Simulation summary

compound & symmetry & functional & result \\
\hline
MnFe$_7$ & I4/mmm, No. 139 & r²SCAN & V$_{zz}$(Mn) -0.47 ×10²¹ V/m²; η of the EFG at Mn 0.00; magnitude of C$_Q$(Mn) 3.75 MHz; highest zero-field quadrupole resonance frequency of the Mn nuclei 1.13 MHz \\
Mg$_3$PN & P4/mbm, No. 127 & r²SCAN & V$_{zz}$(P) -0.61 ×10²¹ V/m²; η of the EFG at P 0.04; V$_{zz}$(N) -0.21 ×10²¹ V/m²; η of the EFG at N 0.00; magnitude of C$_Q$(N) 0.102 MHz; highest zero-field quadrupole resonance frequency of the N nuclei 0.077 MHz \\
Sc$_3$Mg & Immm, No. 71 & r²SCAN & V$_{zz}$(Mg) 0.08 ×10²¹ V/m²; η of the EFG at Mg 0.23; magnitude of C$_Q$(Mg) 0.390 MHz; highest zero-field quadrupole resonance frequency of the Mg nuclei 0.116 MHz \\
TiTaNb & Fmm2, No. 42 & r²SCAN & V$_{zz}$(Ti) 1.74 ×10²¹ V/m²; η of the EFG at Ti 0.87; magnitude of C$_Q$(Ti) 10.4 MHz; highest zero-field quadrupole resonance frequency of the Ti nuclei 2.05 MHz; V$_{zz}$(Ta) -4.93 ×10²¹ V/m²; η of the EFG at Ta 0.45 \\
Rb$_2$K$_2$IrO$_4$ & C2/m, No. 12 & r²SCAN & V$_{zz}$(Rb) 9.18 ×10²¹ V/m²; η of the EFG at Rb 0.44; magnitude of C$_Q$(Rb) 29.6 MHz; highest zero-field quadrupole resonance frequency of the Rb nuclei 15.3 MHz; V$_{zz}$(K) 3.63 ×10²¹ V/m²; η of the EFG at K 0.66 \\
LaFeAl & C2/m & r²SCAN & V$_{zz}$(La) 11.2 ×10²¹ V/m²; η of the EFG at La 0.29; magnitude of C$_Q$(La) 56.0 MHz; highest zero-field quadrupole resonance frequency of the La nuclei 11.9 MHz; V$_{zz}$(Fe) 7.94 ×10²¹ V/m²; η of the EFG at Fe 0.80 \\
Ba$_3$In(BO$_3$)$_3$ & R$\bar{3}$, No. 148 & r²SCAN & V$_{zz}$(Ba) -8.86 ×10²¹ V/m²; η of the EFG at Ba 0.51; magnitude of C$_Q$(Ba) 50.6 MHz; highest zero-field quadrupole resonance frequency of the Ba nuclei 26.4 MHz; V$_{zz}$(B) 2.68 ×10²¹ V/m²; η of the EFG at B 0.16 \\
Ba$_3$AuIn$_2$ & C2/c, No. 15 & r²SCAN & V$_{zz}$(In) -7.06 ×10²¹ V/m²; η of the EFG at In 0.92; magnitude of C$_Q$(In) 132 MHz; highest zero-field quadrupole resonance frequency of the In nuclei 20.4 MHz \\
K$_2$InTe$_2$ & Cmc2$_1$, No. 36 & r²SCAN+rVV10 & V$_{zz}$(In) 6.02 ×10²¹ V/m²; η of the EFG at In 0.12; magnitude of C$_Q$(In) 112 MHz; highest zero-field quadrupole resonance frequency of the In nuclei 18.7 MHz \\
BaAg2SiSe4 & I-42m & r²SCAN+rVV10 & V$_{zz}$(Si) 0.72 ×10²¹ V/m²; η of the EFG at Si 0.00; V$_{zz}$(Se) 23.0 ×10²¹ V/m²; η of the EFG at Se 0.75 \\
Y$_5$SiTe$_4$ & I4/m, No. 87 & r²SCAN+rVV10 & V$_{zz}$(Si) 2.35 ×10²¹ V/m²; η of the EFG at Si 0.00; V$_{zz}$(Te) 3.83 ×10²¹ V/m²; η of the EFG at Te 0.07 \\
Y7Al2Te2 & Imm2 & r²SCAN & V$_{zz}$(Al) -1.59 ×10²¹ V/m²; η of the EFG at Al 0.27; magnitude of C$_Q$(Al) 5.64 MHz; highest zero-field quadrupole resonance frequency of the Al nuclei 1.67 MHz \\
ScAgSi & Pnma & r²SCAN & V$_{zz}$(Sc) 1.14 ×10²¹ V/m²; η of the EFG at Sc 0.71; magnitude of C$_Q$(Sc) 6.06 MHz; highest zero-field quadrupole resonance frequency of the Sc nuclei 1.23 MHz; V$_{zz}$(Ag) -3.12 ×10²¹ V/m²; η of the EFG at Ag 0.26 \\
Cs$_2$TlNiOF$_5$ & I4mm, No. 107 & r²SCAN+U & V$_{zz}$(Cs) -4.88 ×10²¹ V/m²; η of the EFG at Cs 0.04; magnitude of C$_Q$(Cs) 0.405 MHz; highest zero-field quadrupole resonance frequency of the Cs nuclei 0.087 MHz; V$_{zz}$(Tl) -48.1 ×10²¹ V/m²; η of the EFG at Tl 0.00 \\
Nb$_2$Fe$_3$Rh & P6$_3$/mmc, No. 194 & r²SCAN & V$_{zz}$(Rh) 1.47 ×10²¹ V/m²; η of the EFG at Rh 0.00 \\
NiIrSe$_4$ & P2/m, No. 10 & r²SCAN+rVV10 & V$_{zz}$(Ni) 2.45 ×10²¹ V/m²; η of the EFG at Ni 0.32; magnitude of C$_Q$(Ni) 9.58 MHz; highest zero-field quadrupole resonance frequency of the Ni nuclei 4.87 MHz \\